Q: What does PBEsol ΔSCF on r2SCAN geometries give for a nearest-neighbor Al<sub>B</sub>–N<sub>B</sub> pair in hexagonal BN (at the measured lattice, charge 0, atom: N with 3 N at 1.42 to 1.50 Å, part of the defect) (remark: such values missed their lab check)?
A: The N 1s core-level shift relative to the perfect crystal is 3.29 eV.

Task: estimate the r2SCAN+rVV10 result for the etch step F2(g) → F (on a further Ge) + F (on a further Si), with the surface's Si-Ge and Ge-F parted, and Ge-F formed (the first reaction of F2 near the Si-Si back bond of (*Si)SiF3; once the site has reacted with 2 F2) on Si<sub>0.5</sub>Ge<sub>0.5</sub>(100) 2×1 with a single F bonded to each dimer atom (near the site: one Si atom starts bonded to Si at 2.34, Si at 2.36, Si at 2.38, Ge at 2.40 Å, 1.22 nm² cell) (remark: one random arrangement of the alloy; the saddle may be that of another motion).
Answer: ZPE correction to the activation energy from the adsorbed state -0.01 eV and zero-point contribution to the energy of the transition state above the separated reactants 0.01 eV

Q: What does r2SCAN ΔSCF on r2SCAN+rVV10 geometries give for a surface Al atom (bonded to 8 Al, and to Mo of the adsorbate; 0.1 Å below the adsorbate-free surface's top heavy atom) beside reacted MoF6 (split into F4Mo (on Al) and 2 × F (on Al)) on bare (111)-oriented aluminum surface (coverage 0.91 per nm²) (remark: its lab check passed, but had no case like this; other products may be lower)?
A: The Al 2p3/2 BE (vs. E<sub>F</sub>, one-point calibration to experiment) is 72.23 eV, the Al 2p3/2 BE shift from the substrate signal is -0.43 eV, the Al 2p3/2 BE shift from the substrate line (initial-state part only) is -0.52 eV and the final-state relaxation term in BE(Al 2p3/2) − BE(substrate Al 2p3/2) is 0.09 eV.

Q: What does LAK on r2SCAN geometries give for a Zn atom (bonded to 4 O at 1.96 to 2.01 Å) (the higher in coupling of 2 such) in a-GaZnO (Ga:Zn = 1:5) (defect-free, quenched sample 7) (remark: such values missed their lab check; a learned potential made the glass)?
A: The ⁶⁷Zn NMR quadrupolar coupling parameter C_Q is 19.6 MHz.

Q: What does PBEsol (partly with r2SCAN force constants) + T-matrix and Boltzmann transport give for La on In's site in wurtzite InN (P63mc) (neutral, 1e20 defects/cm³, averaged over directions) (remark: the same calculation in r2SCAN missed its lab check; the host's gap nearly or wholly closes in this functional)?
A: The lattice contribution to thermal conductivity at room temperature including boundary scattering with L<sub>b</sub> = 20 nm is 10.4 W/mK, the lattice contribution to thermal conductivity at room temperature including boundary scattering with L<sub>b</sub> = 100 nm is 24.4 W/mK and the lattice contribution to thermal conductivity at room temperature including boundary scattering with L<sub>b</sub> = 1000 nm is 45.1 W/mK.

Q: What does LAK ΔSCF on r2SCAN geometries give for a Zn atom (with a share of the trapped electrons; neighbours O at 1.92, 1.98 and 2.10 Å; nearest metal Zn at 2.39 Å; 1.83 Å from the defect) at an O vacancy (charge 0; the missing O was bonded to 1 In and 3 Zn; nearest metals Zn at 1.7 Å, Zn at 1.8 Å, In at 2.2 Å, Zn at 2.7 Å and In at 3.0 Å) in a-InZnO (In:Zn = 1:2) (remark: not checked against measurements; a learned potential made the glass; it may ionize in a larger cell; includes a lasting rearrangement of the glass)?
A: The E<sub>B</sub>(Zn 2p) − ⟨E<sub>B</sub>(Zn 2p, defect-free film)⟩ is -0.24 eV.

Q: What does G0W0@ωB97X-D3(BJ)//ωB97X-D3(BJ) give for gaseous BMe2F (name: fluorodimethylborane) (remark: not checked against measurements)?
A: The vertical ionization energy from occupied level 8 (counted from the HOMO, degenerate levels as one) is 22.7 eV, the vertical ionization energy from occupied level 9 (counted from the HOMO, degenerate levels as one) is 23.4 eV and the vertical ionization energy from occupied level 10 (counted from the HOMO, degenerate levels as one) is 37.4 eV.

Q: What does HSE06 on r2SCAN geometries give for an O atom (bonded to 2 In and 1 Ga; 3.92 Å from the defect) at an O vacancy (charge 0; the missing O was bonded to 1 In, 1 Ga and 1 Zn; nearest metals Zn at 2.1 Å, In at 2.3 Å, Ga at 2.5 Å, Ga at 2.6 Å and Zn at 3.2 Å) in amorphous In-Ga-Zn-O (In:Ga:Zn = 3:2:1) (remark: such values missed their lab check; a learned potential made the glass)?
A: The NQCC C_Q for ¹⁷O is -3.49 MHz.

Q: What does LAK on r2SCAN geometries give for an O atom (bonded to 1 In, 1 Ga and 2 Zn; 3.63 Å from the defect) at an O vacancy holding one H (charge -1; as H on metal; the missing O was bonded to 1 In, 1 Ga and 1 Zn; nearest metals Zn at 1.7 Å, In at 2.0 Å, Ga at 2.6 Å, Ga at 3.4 Å and Ga at 3.6 Å) in amorphous InGaZnO4 (cooled at 3 K/ps) (remark: such values missed their lab check; a learned potential made the glass; metals trap two of the electrons, and in HSE06 such forms are almost never as stable as charge +1)?
A: The NQCC C_Q for ¹⁷O is 2.01 MHz.

Q: What does RPBE at r2SCAN's lattice give for a nearest-neighbor Al<sub>Si</sub>–S<sub>O</sub> pair in low quartz (SiO<sub>2</sub>) (charge +2, C1 symmetry)?
A: The average Al–O bond length over 2 bonds to the defect Al is 1.699 angstrom.

Task: estimate the B3LYP-D4/C-PCM with no outer waters result for [Cu(C<sub>5</sub>H<sub>8</sub>NO<sub>2</sub>)(H<sub>2</sub>O)<sub>4</sub>]⁺(aq) (octahedral, doublet, ligand bound by 1 amine N and 1 carboxyl O; ligand, in any protonation state: L-prolinate).
Answer: Cu–O(carboxyl) bond length 1.955 angstrom, Cu-N(amino) bond length 2.009 angstrom, shortest copper–water bond length 2.059 angstrom and max. copper–water bond length r(Cu–O<sub>w</sub>) 2.450 angstrom

Q: What does r2SCAN+rVV10 give for one H2 molecule in amorphous La2Si2O7 (at one cell's lowest site, centred 2.55 Å from the nearest atom of the undisturbed glass, closest contact H to O 2.25 Å, at rest) (remark: a learned potential made the glass)?
A: The Bader charge q<sub>mol</sub> of the molecule is 0.00 e, the molecular bond length is 0.750 angstrom, the largest single-atom displacement of the glass network is 0.11 angstrom and the glass strain energy is 0.03 eV.

Task: estimate the ωB97M-V/SMD//B3LYP-D4 result for the Si-N cleavage reaction in silicon nitride wet etching by aqueous HF<sub>2</sub>⁻ (model cluster Si(NH<sub>2</sub>)<sub>3</sub>-NH<sub>2</sub>) (2 further explicit waters, etchant at 1 mol/L, associative path) (remark: this method missed its lab check; ωB97M-V's Si-N barriers are far below those from measured etch rates).
Answer: effective activation Gibbs energy at 25 °C (maximum rise above the lowest preceding minimum, reactants included) 42.4 kJ mol⁻¹, lg(k/s⁻¹) per bond from Eyring theory at 25 °C and c(etchant) = 1 mol/L 5.4 and Eyring log(k<sub>2</sub>/M⁻¹ s⁻¹) per bond at 25 °C and infinite dilution 5.4

Q: What does r2SCAN+rVV10 give for the reaction H2S(g) → S(surface) + H2(g) on initially bare Cu(100), after adsorbing 15.8 S per nm² (1.01 nm² cell) (remark: this method missed its lab check; a rebuilt layer, which a real surface needn't reach)?
A: The cumulative average reaction energy up to this coverage, starting from zero is -0.91 eV.

Q: What does r2SCAN+rVV10 on rev-vdW-DF2 geometries give for an ordered monolayer of the carboxylic acid C12H22O2 (R-COOH → RCOO* + H*, R = undec-10-enyl, H* on a surface anion) on clean monoclinic WO<sub>3</sub>(001) (remark: not checked against measurements; a small difference, which magnifies errors; at one density or more, protons moved, so the layer isn't quite the equation's product)?
A: The grafting energy per additional molecule between grafting densities of 1.84 and 3.69 nm⁻² (negative = favourable) is -2.2 eV.

Task: estimate the r2SCAN+rVV10 result for the antipolar Pbca phase of HfO<sub>2</sub> with 6.25% cation-site Gd and 3.12% anion-site F substitution (stress-free, one quasi-random Hf30Gd2O62F2 cell) (remark: not checked against measurements).
Answer: shortest axis of the pseudocubic unit cell 5.016 angstrom, intermediate pseudocubic lattice constant 5.079 angstrom and maximum pseudocubic lattice parameter 5.242 angstrom